PdGeSeS2 (C2/m), (20-1)-oriented surface, outermost layer Se, subsurface Pd, from the bulk band edges | r2SCAN+rVV10 | E_vac − E_CBM 4.6 eV
Bi2AgY (P4/nmm), (101)-oriented surface, outermost layer Bi, subsurface AgBi | r2SCAN+rVV10 | surface energy γ 0.9 J/m2
GeAsS (Pnna), N at the S position | r2SCAN+rVV10 with HSE06 band edges | full width at half maximum of the emission band at 300 K for electron capture at charge 0 0.33 eV
AlMnFe2 (I4mm), (112)-oriented surface, outermost layer AlMnFe2, subsurface AlMnFe2 | DFT-r2SCAN | surface energy γ 1.9 J/m2
SnZnP14 (Pnma), C at the P position, 8d: 0.02, 0.58, 0.85 | r2SCAN with HSE06 band edges | ZPL (e⁻ capture at q = 0) 1.44 eV | E_rel (e⁻ capture at q = 0) 0.26 eV | mean energy of the phonons coupled to electron capture by a center of charge 0 48 meV | lower-bound Huang-Rhys factor for capture of an electron by the defect with charge 0 5.4 | classical CC-diagram barrier to nonradiative electron trapping by a defect of charge 0 1.35 eV | E_em (radiative e⁻ capture, initial charge 0) 1.18 eV
cubic In5AgS8, S antisite on the In site, Wyck. 16e, frac. coords 0.63 0.63 0.63, defect's lowest-energy growth limit | r2SCAN with HSE06 band edges (remark: further charges may be stable) | defect formation energy E^f for a mid-gap Fermi level 1.22 eV
TiIrGe (Pnma), (101) surface, ending in Ge over Ti | DFT-r2SCAN | E_vac − E_F 4.2 eV
BaKAsO4 (Pnma), (100)-oriented surface, outermost layer Ba (out of BaO), subsurface O (out of BaO), K, O, 2 O, As, As, 2 O, O, K, BaO, BaO and K | DFT-r2SCAN | surface energy γ 0.7 J/m2